DFT results

Compound  Space group  Case  Method  Remark  Result
KNaBi2O4  C2  -  r²SCAN  -  formation energy from the elements -1.46 eV atom⁻¹
NaClF4  C2/m, No. 12  -  r²SCAN  -  calculated direct band gap 3.83 eV
KVS2  R-3m  -  r²SCAN  the magnetic order is undecided  maximum on-site magnetic moment 1.78 Bohr magnetons; magnetization 0.28 T; E(lowest non-FM order) − E(FM) 0.0 meV per magnetic atom
CoMn2ReO6  P2_1/c, No. 14  -  r2SCAN+U  -  cell volume per atom 10.7 Å^3/atom
CsInH2  Cmcm, No. 63  spin-paired calculation  r²SCAN  -  cell volume per atom 26.6 Å^3/atom
Co8N  Fm-3m, No. 225  -  r²SCAN  -  cell volume per atom 10.2 Å^3/atom
LiLuBr2Cl2  P2/c, No. 13  gap: HSE06, wavelength: 589, thickness: 500  r2SCAN+rVV10 with independent particles and HSE06's gap, at 589 nm  -  n at 589 nm (for ħω < direct E_g) 1.87; birefringence at 589 nm (if below the direct band gap) 0.068
EuPt2As2  P4/nmm, No. 129  -  r²SCAN  -  ρ_calc 11.75 g/cm3; energy relative to competing phases 70 meV per atom; E_coh 4.74 eV atom⁻¹; electronic density of states at the Fermi level N(E_F) 0.73 per eV per atom
CoMnO2(OH)2  Fdd2  -  r2SCAN+U  -  ρ_calc 4.78 g/cm3; energy relative to competing phases 30 meV per atom
Li2CrVO4  P2/m, No. 10  start: r²SCAN  DFT (r2SCAN)  -  band gap of the r2SCAN starting point for G0W0 0.48 eV
Li5BiS4  P2_1/m, No. 11  -  r2SCAN+rVV10  -  formation energy from the elements -1.22 eV atom⁻¹
KSrMn2O5  Pmc21  -  r²SCAN  -  magnetization M 0.11 μB/atom